First-principles data

monoclinic Ti3NS3 (P2_1/m) / r²SCAN / nearest-neighbour bond length d(Ti–N): 2.09 Å / nearest-neighbour bond length d(Ti–S): 2.36 Å
HoH2Br (R-3m) / r²SCAN+rVV10 / volume per atom: 15 Å3/atom